Formula	Space group	System	Method	Electronic DOS in a window of about ±0.4 eV centered on the Fermi energy [states/eV per atom]
Ta$_2$TiC$_3$	Immm, No. 71	-	revTPSS	0.297
δ-AuSn	P63/mmc	(11-20) surface, 6.5 Å film	DFT (LDA)	0.586